First-principles data

HISS gives oxygen interstitial (O_i) in amorphous In-Zn oxide with In:Zn = 1:3 (at a site where it rests at charge 0 as a peroxide ion, with O bonded to Zn at 1.94 Å, In at 2.17 Å, and O bonded to Zn at 1.98 Å, In at 2.24 Å, In at 2.63 Å, Fermi level at the conduction band minimum, against ½O2) (remark: a learned potential made the glass; not checked against measurements, and a related check on crystals missed; one site in one model; includes a lasting rearrangement of the glass) a formation energy of the defect in the -2 charge state of -1.40 eV.

rev-vdW-DF2 predicts that adsorbed CH₃NCH on Al/Co-terminated CoAl(110) (remark: this method missed its lab check) has a formation energy w.r.t. CH₄(g) + NH₃(g) + H₂(g) of 1.29 eV.

optB88-vdW//rev-vdW-DF2 predicts that Al(C2H5) adsorbed on Al-terminated RuAl(100) (remark: the same calculation in rev-vdW-DF2 missed its lab check) has a formation energy with Al(s), CH₄(g) and H₂(g) as reference states of 1.65 eV.

r²SCAN+rVV10//rev-vdW-DF2 predicts that CFO(ads) on Co(0001) (remark: the same calculation in rev-vdW-DF2 missed its lab check) has a formation energy referenced to gas-phase H₂O, CH₄, HF and H₂ of 2.00 eV.